Computed values

compound, symmetry, case, functional, remark, VBM depth below vacuum [eV]
(100) As₄In₅P surface, "Imm2, no. 44", slab thickness = 8.6 Å, PBEsol, -, 4.97
(110) O₂Ta surface, "I4₁/a, no. 88", slab thickness = 6.8 Å, r²SCAN, -, 4.37
Li2TlMnBr6, P-1, "(100) surface, 15.6 Å film", PBEsol, "doubtful: the cells may differ in a second way, such as a distortion that only some of them made, so their differences needn't come from the stated change", 6.00
CdZnS2, -, "(110) film, about 10 Å thick ({21-30} on the underlying hexagonal axes), with Te for the outermost S", r²SCAN, -, 5.69
(110) PbPo surface, "Fm-3m, no. 225", slab thickness = 13.9 Å, r2SCAN+rVV10, -, 4.71
AsClSe, "C2/m, no. 12", "isolated sheet, 2 layers thick", HSE12, -, 6.57
Zr2Se3Te, Cm, "sheet, 2 layers", HSE03, doubtful: this k-mesh is coarse for a metal, 5.36
(11-20) AsNaRb₂ surface, "P6₃/mmc, no. 194", slab thickness = 10.8 Å, PBEsol, -, 2.63
PbS₂Sn, "P2₁/c, no. 14", "isolated sheet, 3 layers thick", HSE06, -, 4.66
AlBiO₃, -, "slab model of the (100) surface, approximately 8 Å thick, indexed in the ordered unit cell, with Y on the outermost Bi sites", HSEsol, -, 6.70
S₅SeSn₃, "P31m, no. 157", "isolated sheet, 2 layers thick", r2SCAN+D3(BJ)-ATM+SOC, doubtful, 6.76
AcITl, -, isolated sheet, r²SCAN, -, 4.01
(11-20) As₂PdY₂ surface, "P6₃mc, no. 186", slab thickness = 4.2 Å, HISS, doubtful: this k-mesh is coarse for a metal, 4.78
(001) FePSe surface, "P2₁/c, no. 14", slab thickness = 10.6 Å, r2SCAN+rVV10, -, 5.29
FeIn2Se4, I-42m, "(101) surface, 5.1 Å film", r2SCAN+rVV10, -, 5.23
(110) Mg₂Nb₂O₇ surface, "C2/m, no. 12", slab thickness = 5.2 Å, PBEsol, -, 7.24